r2SCAN run on corundum (aluminum(III) oxide), gallium–carbon defect pair (Ga(Al)–C(O)), charge +3, C1 symmetry, local vibrational mode: the 2nd highest of 2, an asymmetric O-C-O stretch (remark: its lab check passed, but had no case like this) finished: harmonic vibrational frequency shift on substituting ¹³C for the defect's ¹²C = -20.1 1/cm, harmonic isotopic shift on replacing ¹⁶O with ¹⁸O at a site 1.43 Å from the defect's C = -11.8 1/cm